DFT results

monoclinic CsTlF$_{2}$ (#12), (001) surface plane, 10.8 Å thick film; PBEsol; valence band maximum below the vacuum level: 5.5 eV
monoclinic LiMnF$_{4}$ (#14), (010) surface plane, 4.6 Å thick film; PBEsol; valence band maximum below the vacuum level: 7.2 eV